Computed values

We ran GGA-PBEsol on orthorhombic NbVFe (Imma, no. 74) (+2.4% biaxial strain in the (010) plane) and found that its lowest zone-center optical phonon frequency (negative if imaginary) is 113.8 cm^-1.